First-principles data

compound, system, method, remark, work function [eV]
ReMoO6, "sheet, on the lattice of WMoO6", LDA, doubtful, 6.41
FeCoSeTe, sheet, revPBE, doubtful, 3.74
TaFeSe₄, 2D sheet, PBE, -, 4.74
WNbTe₄, 2D sheet, PBE, -, 4.93
Cr₃Se₄, "2D sheet, +2% uniaxial strain along a shortest lattice vector", PBEsol, -, 5.16
ZrVS₂Se₂, 2D sheet, PBE, -, 5.62
TiSeTe, "sheet, on the lattice of HfSeTe", LDA, doubtful, 5.19
Zr2Ti2Te3Se5, sheet, PBE, -, 5.05
YCI, "2D sheet, +4.5% uniaxial strain in its plane, at right angles to a shortest lattice vector, other dimensions held", LDA, -, 4.77
SnVS4, sheet, r2SCAN+rVV10, -, 6.34
TiSTe, "2D sheet, +3% uniaxial strain along a shortest lattice vector", r²SCAN, doubtful, 5.02
PbTiSe₂Te₂, "2D sheet, on the lattice of TiSnSe2Te2", MS2, doubtful, 5.32
SnGeBi₄Se₈, 2D sheet, PBE, doubtful, 5.66
SnTa₃S₈, 2D sheet, optB86b-vdW, -, 5.33
ZrSnS2Se2, sheet, PBE, -, 5.86
ordered TiTe₁.₅S₀.₅, 2D sheet, LDA, doubtful, 5.18
PdTaNbS6, "sheet, +4% biaxial strain in its plane", PW91, -, 5.71
Bi₂FeSe₄, "2D sheet, +3% biaxial strain in its plane", WC, -, 4.95
VHfSe₄, 2D sheet, MS2, -, 5.57
VPtSe4, sheet, PBEsol, -, 5.19
MnPSe3, sheet, LDA, not the ground state, 4.86
NbHf₃Se₈, 2D sheet, PBEsol, -, 5.11
NbTe2, sheet, PW91, -, 4.68
MoS₂ (molybdenum disulfide), 2D sheet, r²SCAN, -, 5.28